compound  case  theory  shortest bond from adsorbate Ti to surface Ta [Å]
TiCl$_{4}$ on clean Ta(110)  undissociated, 0.81 molecules/nm²  rev-vdW-DF2  2.64